DFT results

When NaLi4NBr2 (R-3m) is calculated with r2SCAN+D3(BJ)-ATM, the mean atomic volume is 16.1 Å³/atom.

We ran PET-OMAD-S (machine-learned potential) on MgZrN2 (I4_1/amd) and found that its mean atomic volume is 11.3 Å³/atom.